1. P substituting for Ni in amorphous Ni50Ta50, site average: PBEsol on r²SCAN geometries (remark: not checked against measurements; a learned potential made the glass; only 2 sites gave a value; sites were chosen for an easy hop of the host's atom) binding energy of the solute–V_Ni pair at neighbouring sites (positive = bound) 0.21 eV, energy barrier for hopping into an adjacent Ni vacancy 1.06 eV